Crystal; Symmetry; System; Functional; Result; experiment
orthorhombic YFe2GeC; Cmcm; no spin; r²SCAN; "density ρ 7.03 g/cm3; energy of cohesion 5.24 eV per atom; total DOS at the Fermi energy 0.715 per eV per atom"; -
tetragonal intermetallic VPd5Cu2; P4/mmm; -; r²SCAN; "density ρ 10.63 g/cm3; formation energy with respect to competing phases -7 meV per atom; energy of cohesion 4.33 eV per atom; total DOS at the Fermi energy 0.52 per eV per atom"; -
triclinic magnesium manganese iron sulfide MgMnFeS3; P1; -; r2SCAN+rVV10; "density ρ 3.64 g/cm3; formation energy with respect to competing phases 27 meV per atom; energy of cohesion 4.32 eV per atom; total DOS at the Fermi energy 0.07 per eV per atom"; -
Sn2IrO6; Pbcn; -; r2SCAN+rVV10; "density ρ 8.47 g/cm3; formation energy with respect to competing phases 103 meV per atom; energy of cohesion 5.04 eV per atom"; -
tetragonal phosphorus pentachloride; P4/nmm; -; r2SCAN+rVV10; "density ρ 2.16 g/cm3; formation energy with respect to competing phases 31 meV per atom; energy of cohesion 2.48 eV per atom"; PCl5 (P4/n): density = 2100 kg/m³ (298 K)
Y3S5; P21/c; -; r2SCAN+rVV10; "density ρ 4.15 g/cm3; formation energy with respect to competing phases 29 meV per atom; energy of cohesion 5.80 eV per atom; total DOS at the Fermi energy 0.02 per eV per atom"; -
rhombohedral cobalt carbonate; R-3c; -; r2SCAN+U; "density ρ 4.22 g/cm3; formation energy with respect to competing phases -152 meV per atom"; density = 4.13 g/cm³ (sphaerocobaltite)
cubic intermetallic TaV2In; F-43m; -; r²SCAN; "density ρ 9.79 g/cm3; formation energy with respect to competing phases 255 meV per atom; energy of cohesion 4.79 eV per atom; total DOS at the Fermi energy 0.21 per eV per atom"; -
tetragonal lithium niobium manganese hydride Li6Nb4Mn5H30; I4; -; r²SCAN; "density ρ 3.93 g/cm3; formation energy with respect to competing phases 18 meV per atom; energy of cohesion 2.91 eV per atom"; -
orthorhombic intermetallic ScGa; Cmcm; -; r²SCAN; "density ρ 4.78 g/cm3; formation energy with respect to competing phases -35 meV per atom; energy of cohesion 4.11 eV per atom; total DOS at the Fermi energy 0.65 per eV per atom"; -
tetragonal Ba2TiSiP4; P-4m2; -; r²SCAN; "density ρ 4.06 g/cm3; formation energy with respect to competing phases 263 meV per atom; energy of cohesion 4.20 eV per atom; total DOS at the Fermi energy 0.04 per eV per atom"; -
tetragonal potassium manganese arsenide KMnAs; P4/nmm; -; r²SCAN; "density ρ 3.78 g/cm3; energy of cohesion 3.01 eV per atom"; -